At the r2SCAN+rVV10 level, wurtzite GaN alloyed with Sc at 33.3% of the cation sites ((0001)-oriented film at -3% biaxial strain, single Ga32Sc16N48 special quasirandom structure) (remark: not checked against measurements) shows a v_L along c at constant D of 7.75 km s⁻¹.
At the HSE06 level, wurtzite-structure AlN containing 8.33 at.% calcium and 8.33 at.% titanium relative to total cations (relaxed lattice parameters and positions (zero stress), one Al40Ca4Ti4N48 SQS, no configurational averaging) shows a v_L along c at constant D of 9.90 km s⁻¹.